First-principles data

LDA gives Y2TaNbO8 (space group P1) (remark: doubtful: it includes the strain energy of another functional's geometry) a formation energy referenced to the P21 phases of YNbO4 and YTaO4 of 0.112 meV/atom.